r²SCAN+rVV10 gives magnesium and tin co-doped AlN, rocksalt phase, at 4.17% and 4.17% of the cation sites, respectively (zero stress, one Al44Mg2Sn2N48 special quasirandom structure (SQS)) a mean qB(Al) of 2.54 e, a mean qB(Sn) of 2.30 e, a mean qB(Mg) of 1.71 e and a mean qB(N) of -2.50 e.
ωB97M-V//ωB97X-D3(BJ) predicts that gaseous ZnH(tBu) (name: (tert-butyl)hydridozinc) (remark: the ion is at best metastable) has a Zn 4s component of the MO hosting the attached electron after geometry relaxation of the anion of 29 %, a H 1s component of the MO hosting the attached electron after geometry relaxation of the anion of 13 %, a C 2p component of the MO hosting the attached electron after geometry relaxation of the anion of 8 %, a proportion of the added electron's orbital lying outside the occupied shells of the free atoms at the optimized anion geometry of 46 % and a root-mean-square radius of the excess electron's orbital at the optimized anion geometry of 2.6 Å.
rev-vdW-DF2 gives a stack of MoS2, MoS2 and WS2 (bottom to top) in AbA BcB CaC stacking (sites labeled bottom to top, uppercase for anions and lowercase for cations, strained to the same lattice parameter) (remark: not checked against measurements) an absolute VBM position (referenced to the vacuum above) of -5.573 eV and an E_CBM w.r.t. the vacuum above the top surface of -4.521 eV.
rev-vdW-DF2 with HSE06 band edges predicts that In replacing Si in zircon-type HfSiO4 (each chemical potential set to the energy per atom of the pure element) (remark: not converged with the cell's size; not checked against measurements) has a defect formation energy with EF halfway between the VBM and CBM of 6.70 eV and a most stable charge state with the Fermi level at midgap of -1 e.
RPBE//rev-vdW-DF2 predicts that SiH3SiH2 on Si-precovered (16.1 nm⁻²), Si-terminated CoSi2(111) (slab area 1.12 × 10⁻¹⁴ cm² per cell) (remark: the same calculation in rev-vdW-DF2 missed its lab check on clean surfaces) has a formation energy referenced to gas-phase SiH4 and H2 of -0.21 eV.
r2SCAN predicts that Si substituting for Cu at the (211) twin boundary in θ-CuAl2 (one solute atom per 0.74 nm²) (remark: not checked against measurements) has a Rice-Wang embrittlement energy per solute atom, signed negative for embrittlers and positive for cohesion enhancers, solute at its lowest-energy site on either fracture surface of -0.73 eV, a work of separation with solute minus that without, per area (solute at the most stable site of either fracture surface) of -0.16 J/m^2 and a solute segregation energy to the free surface of CuAl2, substitutional bulk reference, most favourable site on either fracture surface (negative favours segregation) of -0.89 eV.
ωB97M-V//ωB97X-D3(BJ) predicts that the gas-phase dissociative ionization e⁻ + Mo(CO)6 → Mo(CO)5 + CO⁺ + 2 e⁻ (remark: not checked against measurements) has a thermodynamic threshold (T = 0 K) of 15.78 eV.
HSE06 predicts that polar orthorhombic (Pca21) Hf0.5Zr0.5O2 with Mg on 6.25% of the cation sites and compensating vacancies on 3.12% of the O sites (stress-free, one quasi-random Hf15Zr15Mg2O62 cell, single domain, axis 1 the long one and 3 along the polarization as counted from fluorite) (remark: not checked against measurements) has a stiffness matrix element C11 of 340 GPa, a stiffness matrix element C22 of 389 GPa, a stiffness matrix element C33 of 400 GPa, a stiffness matrix element C23 of 129 GPa, a stiffness matrix element C13 of 99 GPa and a stiffness matrix element C12 of 131 GPa.